{"compound": "loss of one H atom from adsorbed CH3CH2CHCH2 to the Ru(10-11) surface, leaving CH3CHCHCH2* and H*", "method": "optB88-vdW//rev-vdW-DF2", "remark": "the same calculation in rev-vdW-DF2 missed its lab check", "barrier height from the adsorbed reactant to the transition state [eV]": 0.19, "saddle-point energy with respect to the gaseous reactant [eV]": -1.44}
{"compound": "reaction Rh(cod)(Cp)* + O* → Rh(Cp)* + cyclo[CH(O)CH2CH2CHCHCH2CH2CH]* on Rh(111)", "system": "cod: 1,5-cyclooctadiene", "method": "optB88-vdW//rev-vdW-DF2", "remark": "the same calculation in rev-vdW-DF2 missed its lab check; the path may rise further; only an estimate, as no saddle converged", "activation energy relative to the separately adsorbed reactants [eV]": 1.11}
{"compound": "clean Si(001)-(2×1)", "system": "reaction AsH2C(CH3)3(g) → AsHC(CH3)3* + H* (dissociative adsorption) at neighbouring atoms of two dimers in one row (bare Ge and bare Ge), cell cross-section 2.36 nm² parallel to the surface", "method": "r2SCAN+rVV10", "zero-point energy correction to the activation energy from the adsorbed state [eV]": -0.11, "ZPE(TS) − ZPE(separated reactants) [eV]": -0.08, "ΔE_ZPE of adsorption, prior to reaction [eV]": 0.03}
{"compound": "SiGe (F-43m) with B on 3.12% of the Si sites (7.3×10²⁰ cm⁻³)", "system": "ordered alloy, periodic array of neutral dopants, at the undoped r2SCAN lattice, no spin-orbit coupling", "method": "r2SCAN meta-GGA", "remark": "the same calculation in HSE06 missed its lab check", "free-hole optical mass m_opt [m_e]": 0.318, "bare plasma energy [eV]": 1.78}